Simulation summary

Q: What does r2SCAN give for cubic Ba2RuTaO6 (No. 225)?
A: The V/N is 13.3 Å^3/atom.

Task: estimate the B3LYP result for monoclinic Sr15LuCu31PdO32 (No. 6).
Answer: magnetization M 0.00 μB/atom

Q: What does band alignment (HSE06, as a correction to r2SCAN+rVV10) give for the (110) surface plane of monoclinic AlWO4 (No. 12) (against: TiO2)?
A: The E_CBM − E_CBM(rutile TiO2) at the HSE06 level is 0.76 eV, the hole barrier Φ_h from rutile TiO2 at the HSE06 level is -1.79 eV and the HSE06 minimum band offset relative to rutile TiO2 is -1.79 eV.

Task: estimate the r2SCAN result for tetragonal RhAl2 (No. 139).
Answer: volumetric mass density 6.22 g/cm³, signed distance to the hull of all other phases (positive above) 43 meV atom⁻¹, cohesive energy of the solid 5.04 eV per atom and density of states at the Fermi level 0.26 per eV per atom

Q: What does r2SCAN+rVV10 give for orthorhombic Ba2BeSiO2N2 (No. 36)?
A: The bulk elastic modulus is 102 GPa.

Q: What does r2SCAN+D4 give for monoclinic SbAs7S6 (No. 6)?
A: The V/N is 27.7 Å^3/atom.

Task: estimate the r2SCAN result for hexagonal yttrium orthoaluminate (YAlO3) (No. 185).
Answer: E_f -3.55 eV per atom
Experiment gives YAlO3 (perovskite, Pnma) a formation enthalpy of -1813.4 kJ/mol, or -3.7589 eV/atom (298 K).

Task: estimate the r2SCAN result for monoclinic Sc3Ti5SbO16 (No. 12).
Answer: volumetric mass density 3.98 g/cm³, signed distance to the hull of all other phases (positive above) 52 meV atom⁻¹, cohesive energy of the solid 6.58 eV per atom and density of states at the Fermi level 0.06 per eV per atom

Q: What does r2SCAN give for tetragonal Hf2Ge2SbTe (No. 99)?
A: The volumetric mass density is 9.90 g/cm³, the signed distance to the hull of all other phases (positive above) is 29 meV atom⁻¹, the cohesive energy of the solid is 4.83 eV per atom and the density of states at the Fermi level is 0.31 per eV per atom.

Task: estimate the rev-vdW-DF2 result for triclinic Ca4MgSn5F30 (No. 2).
Answer: magnetization M 0.00 μB/atom

Task: estimate the r2SCAN result for orthorhombic SiSbAs (No. 55).
Answer: bulk elastic modulus 18 GPa

Q: What does r2SCAN+rVV10 give for monoclinic Ti13W2O32 (No. 5)?
A: The volumetric mass density is 5.05 g/cm³, the signed distance to the hull of all other phases (positive above) is 26 meV atom⁻¹ and the cohesive energy of the solid is 6.83 eV per atom.